{"compound": "rutile manganese(II) fluoride", "space_group": "P42/mnm", "method": "r2SCAN+U", "share of the heat-carrying phonons' scattering that is by four-phonon collisions at 300 K by the Boltzmann equation in r2SCAN+U [%]": 16, "free path beyond which half of the heat is carried at 300 K by the Boltzmann equation in r2SCAN+U [nm]": 12.0}